{"formula": "Bi3CrO7", "sg": "C2221", "xc": "r2SCAN+U", "ΔE to next VB (same spin) [eV]": 0.00}
{"formula": "MgNiO6Ti2", "sg": "R3", "xc": "r2SCAN+U", "ΔE to next VB (same spin) [eV]": 0.01}
{"formula": "CdF6Na2Ni", "sg": "P21/c", "xc": "r2SCAN+U", "ΔE to next VB (same spin) [eV]": 0.06}
{"formula": "SrDy2CuO5", "sg": "Pnma", "xc": "r2SCAN meta-GGA", "ΔE to next VB (same spin) [eV]": 0.00}
{"formula": "As2MnO8Zr", "sg": "I-4m2", "xc": "r2SCAN+U", "ΔE to next VB (same spin) [eV]": 0.54}
{"formula": "Li3Pa2PuSe6", "sg": "C2/m", "xc": "r2SCAN meta-GGA", "ΔE to next VB (same spin) [eV]": 0.00}
{"formula": "Cr3InMg2S8", "sg": "R-3m", "xc": "r2SCAN meta-GGA", "ΔE to next VB (same spin) [eV]": 0.00}
{"formula": "Cl6InLiMn", "sg": "P42nm", "xc": "r2SCAN+U", "ΔE to next VB (same spin) [eV]": 0.00}
{"formula": "Na3O5Ru", "sg": "P3121", "xc": "r2SCAN meta-GGA", "ΔE to next VB (same spin) [eV]": 0.00}
{"formula": "Sr2FeTaO6", "sg": "P21/c", "xc": "r2SCAN+U", "ΔE to next VB (same spin) [eV]": 0.00}
{"formula": "Cl2F6NpRb", "sg": "Immm", "xc": "r2SCAN+rVV10", "ΔE to next VB (same spin) [eV]": 0.50, "magnitude of the VBM offset between spin channels [eV]": 1.49}
{"formula": "Sr2FeCrAsO3", "sg": "P4/nmm", "xc": "r2SCAN meta-GGA", "ΔE to next VB (same spin) [eV]": 0.70}
{"formula": "Br7Cs2KMn2", "sg": "I4/mmm", "xc": "r2SCAN+U+rVV10", "ΔE to next VB (same spin) [eV]": 0.00}
{"formula": "LTT NiO4Pr2", "xc": "r2SCAN+U", "ΔE to next VB (same spin) [eV]": 0.00}
{"formula": "Mg3CoBr8", "sg": "R-3m", "xc": "r2SCAN+U+rVV10", "ΔE to next VB (same spin) [eV]": 0.13}
{"formula": "CaFeNi2O12P3", "sg": "Imma", "xc": "r2SCAN+U", "ΔE to next VB (same spin) [eV]": 0.00}